Calculated properties

We ran r2SCAN+rVV10 on CsBaInThTe5 (Cmc21) and found that its rigidity modulus is 11 GPa and its elastic modulus is 27.8 GPa.
We ran r2SCANh on NaLiS (P-43m, #215) and found that its net spin moment is 0.00 μB per atom.
When RbCd2SnP3 (P4_2/mmc, #131) is calculated with r2SCAN meta-GGA, the crystal density is 4.43 g/cm^3, the energy above the convex hull of competing phases is 68 meV/atom, the crystal binding energy relative to isolated atoms is 2.57 eV atom⁻¹ and the DOS(E_F) is 0.18 per eV per atom.
When NaLiBa2F6 (R-3) is calculated with DFT (PBEsol), the theoretical E_g (direct) is 7.08 eV.
We ran DFT (PBE) on Sc2Ni3Si (P6_3/mmc, #194) and found that its crystal density is 5.83 g/cm^3, its energy above the convex hull of competing phases is -29 meV/atom, its crystal binding energy relative to isolated atoms is 5.25 eV atom⁻¹ and its DOS(E_F) is 0.52 per eV per atom.
When Mn2TeO6 (P-31c, #163) is calculated with DFT (PBE), the crystal density is 5.42 g/cm^3, the energy above the convex hull of competing phases is 129 meV/atom and the crystal binding energy relative to isolated atoms is 4.54 eV atom⁻¹. Experiment gives Mn2TeO6 (trirutile, P42/mnm) a density of 5.69 g/cm³ (powder, 293 K, pycnometry).
We ran r2SCAN meta-GGA on VW2ReB4 (Pmm2) and found that its heat of formation is -0.47 eV atom⁻¹.
We ran HSE06 hybrid DFT on BaAu2SnS4 (C2221) and found that its theoretical band gap is 1.48 eV.